Calculated properties

[r2SCAN on r2SCAN+rVV10 geometries] AlN(0001), with three F for every four top Al atoms, surface Al atom (bonded to F and 3 N; 1.7 Å below the adsorbate-free surface's top heavy atom) beside intact adsorbed NH3, coverage 1.00 per nm² (remark: the slab has an unscreened polarization field; a bond of the surface opens): net Bader charge of the aluminum atom in the ground state = 2.43 e, Bader charge on Al in the core-hole state, including the charge of the hole = 2.77 e